| Compound | Case | Functional | Remark | Initial-state adsorption energy ΔE_ads (negative if energetically favourable) [eV] | net energy change from isolated reactants to isolated products [eV] | Relative energy of the adsorbed product state before desorption (separated reactants = 0) [eV] | Desorption energy of the gas-phase product [eV] |
|---|---|---|---|---|---|---|---|
| α-cristobalite SiO2(101) with 4.9 single silanols per nm² | reaction O-H* + SiH2Me2 → O-SiHMe2* + H2 (first ligand exchange), 1.63 nm² cell | rev-vdW-DF2//r2SCAN+rVV10 | not checked against measurements | -0.37 | -1.16 | -1.21 | 0.05 |